Computed values

When a lead-on-silver substitution (Pb_Ag) in orthorhombic Al₃Cu₄Ag (Pmma, no. 51) (1 out of 4) is calculated with r2SCAN+SOC (remark: doubtful: it includes the strain energy of another functional's geometry), the ΔE_sub is 1.81 eV.

When a (101)-oriented surface of tetragonal AlMo₄Nb₅ (P4/mmm, no. 123) (thickness t = 9.5 Å) is calculated with r2SCAN+SOC, the N(E) within ~0.2 eV of EF is 0.920 states/eV per atom.

When a film with its surfaces parallel to the (001) planes of SnSr₂ (ca. 10 Å thick) is calculated with HSE06, the theoretical electronic band gap is 0.45 eV.

When a (010)-oriented surface of orthorhombic VRbO₃ (Pbcm, no. 57) (thickness t = 11.3 Å) is calculated with mBEEF, the VBM depth below vacuum is 6.63 eV.

When a (100)-oriented surface of tetragonal V₇Si (I4/mmm, no. 139) (thickness t = 6.3 Å) is calculated with LDA, the E_vac − EF is 5.04 eV.

We ran PBEsol on orthorhombic Pt₂Pd₂CoFe₅ (Pmm2, no. 25) and found that its enthalpy of formation is -0.07 eV per atom.

When a (100)-oriented surface of CrB-type MnB (thickness t = 5.8 Å) is calculated with SOGGA, the N(E) within ~0.2 eV of EF is 0.789 states/eV per atom, the spin polarisation of the electronic states near the Fermi level is -26.78 % and the max. atomic spin moment ms is 3.175 μ_B.

We ran HSE06 on a neutral S vacancy (site 4 of 4) in CaGe3S4 (Pm) (32-atom cell, from the pure elements) (remark: doubtful: it includes the strain energy of another functional's geometry) and found that its formation enthalpy is 1.60 eV.

When a (001)-oriented surface of orthorhombic Ni₃Ge (Pmmn, no. 59) (thickness t = 8.6 Å) is calculated with PBEsol, the E_vac − EF is 5.00 eV.

When trigonal Mo₂ZrSiC₄ (P3m1, no. 156) is calculated with r2SCAN+rVV10, the N(E) within ~0.2 eV of EF is 0.320 states/eV per atom.

We ran HSE06 on Pb substituting for Sn (next to 6 Sn) in Ba3Sn8Bi (P3m1) (12.5% Pb) and found that its N(E) within ~0.4 eV of EF is 0.432 states/eV per atom.

When a (010)-oriented surface of orthorhombic Al₂MoTi (Imm2, no. 44) (thickness t = 10.5 Å) is calculated with HSE06, the E_vac − EF is 4.30 eV.